Computed values

| formula | symmetry | functional | result |
|---|---|---|---|
| CH₄N₃Rb | Pnma, no. 62 | r2SCAN+rVV10 | √⟨u_a²⟩ of N at 298 K 0.165 Å; rms displacement of N along the b axis at 298 K 0.128 Å; rms vibrational amplitude of nitrogen in the c direction at 298 K 0.157 Å; √⟨u_a²⟩ of H at 298 K 0.193 Å; rms displacement of H along the b axis at 298 K 0.170 Å; rms vibrational amplitude of hydrogen in the c direction at 298 K 0.191 Å |
| Tl2Nb6VCl18 | R-3 | r2SCAN+U | rms vibrational amplitude of thallium in the c direction at 298 K 0.171 Å; rms thermal displacement of Tl atoms normal to the c axis at 298 K 0.239 Å; rms vibrational amplitude of niobium in the c direction at 298 K 0.083 Å; rms thermal displacement of Nb atoms normal to the c axis at 298 K 0.085 Å; rms vibrational amplitude of vanadium in the c direction at 298 K 0.094 Å; rms thermal displacement of V atoms normal to the c axis at 298 K 0.096 Å |
| beta-CdUO₄ | - | r²SCAN | √⟨u_a²⟩ of O at 298 K 0.099 Å; rms displacement of O along the b axis at 298 K 0.115 Å; rms vibrational amplitude of oxygen in the c direction at 298 K 0.090 Å |
| Mn2SnSe4 | Pnma | r2SCAN+rVV10 | √⟨u_a²⟩ of Mn at 298 K 0.129 Å; rms displacement of Mn along the b axis at 298 K 0.132 Å; rms vibrational amplitude of manganese in the c direction at 298 K 0.125 Å; √⟨u_a²⟩ of Sn at 298 K 0.113 Å; rms displacement of Sn along the b axis at 298 K 0.113 Å; rms vibrational amplitude of tin in the c direction at 298 K 0.089 Å |
| B5 Ba2 Li1 O10 | P2₁/m, no. 11 | r²SCAN | √⟨u_a²⟩ of B at 298 K 0.079 Å; rms displacement of B along the b axis at 298 K 0.081 Å; rms vibrational amplitude of boron in the c direction at 298 K 0.086 Å; √⟨u_a²⟩ of O at 298 K 0.103 Å; rms displacement of O along the b axis at 298 K 0.092 Å; rms vibrational amplitude of oxygen in the c direction at 298 K 0.103 Å |
| KPO2NH | R-3 | r²SCAN | rms vibrational amplitude of nitrogen in the c direction at 298 K 0.110 Å; rms thermal displacement of N atoms normal to the c axis at 298 K 0.098 Å; rms vibrational amplitude of hydrogen in the c direction at 298 K 0.142 Å; rms thermal displacement of H atoms normal to the c axis at 298 K 0.156 Å |
| Al2 Se4 Sr1 | Cccm, no. 66 | r2SCAN+rVV10 | √⟨u_a²⟩ of Sr at 298 K 0.135 Å; rms displacement of Sr along the b axis at 298 K 0.110 Å; rms vibrational amplitude of strontium in the c direction at 298 K 0.108 Å; √⟨u_a²⟩ of Al at 298 K 0.084 Å; rms displacement of Al along the b axis at 298 K 0.109 Å; rms vibrational amplitude of aluminum in the c direction at 298 K 0.110 Å |
| Ba1 S2 | I4/mcm, no. 140 | r2SCAN+rVV10 | rms vibrational amplitude of barium in the c direction at 298 K 0.099 Å; rms thermal displacement of Ba atoms normal to the c axis at 298 K 0.110 Å; rms vibrational amplitude of sulfur in the c direction at 298 K 0.118 Å; rms thermal displacement of S atoms normal to the c axis at 298 K 0.116 Å |
| CsAgPSe3 | P21/c | r2SCAN+rVV10 | √⟨u_a²⟩ of Cs at 298 K 0.200 Å; rms displacement of Cs along the b axis at 298 K 0.166 Å; rms vibrational amplitude of cesium in the c direction at 298 K 0.179 Å; √⟨u_a²⟩ of Ag at 298 K 0.146 Å; rms displacement of Ag along the b axis at 298 K 0.233 Å; rms vibrational amplitude of silver in the c direction at 298 K 0.161 Å |
| ordered Ba₁.₅Sr₀.₅MgSi₂O₇ | Cm, no. 8 | r²SCAN | √⟨u_a²⟩ of O at 298 K 0.096 Å; rms displacement of O along the b axis at 298 K 0.097 Å; rms vibrational amplitude of oxygen in the c direction at 298 K 0.089 Å |
| O4 P1 Rh1 | Imma, no. 74 | r²SCAN | √⟨u_a²⟩ of Rh at 298 K 0.054 Å; rms displacement of Rh along the b axis at 298 K 0.053 Å; rms vibrational amplitude of rhodium in the c direction at 298 K 0.055 Å; √⟨u_a²⟩ of P at 298 K 0.062 Å; rms displacement of P along the b axis at 298 K 0.058 Å; rms vibrational amplitude of phosphorus in the c direction at 298 K 0.058 Å |
| Mg1 Na2 O8 P2 Sr1 | C2/c, no. 15 | r²SCAN | √⟨u_a²⟩ of Mg at 298 K 0.074 Å; rms displacement of Mg along the b axis at 298 K 0.075 Å; rms vibrational amplitude of magnesium in the c direction at 298 K 0.074 Å; √⟨u_a²⟩ of P at 298 K 0.068 Å; rms displacement of P along the b axis at 298 K 0.067 Å; rms vibrational amplitude of phosphorus in the c direction at 298 K 0.067 Å |